DFT results

MgCdTe2 [#8], hole transport
functional: HSE06 + spin-orbit coupling
Seebeck coefficient at 300 K (doping 1e+18 per cm³): 502 μV/K
Seebeck coefficient at 300 K (doping 1e+19 per cm³): 307 μV/K
Seebeck coefficient at 300 K (doping 1e+20 per cm³): 134 μV/K
Seebeck coefficient at 300 K (doping 1e+21 per cm³): 36 μV/K

BiPtSbO6 [#163], electron carriers
functional: HSE06 + spin-orbit coupling
Seebeck coefficient at 300 K (doping 1e+18 per cm³): -610 μV/K
Seebeck coefficient at 300 K (doping 1e+19 per cm³): -412 μV/K
Seebeck coefficient at 300 K (doping 1e+20 per cm³): -224 μV/K
Seebeck coefficient at 300 K (doping 1e+21 per cm³): -79 μV/K